First-principles data

| compound | symmetry | theory | r2SCAN gap with the coupling [eV] |
|---|---|---|---|
| C₃H₁₀HgI₃N | P2₁/c | r2SCAN with spin–orbit coupling | 2.31 |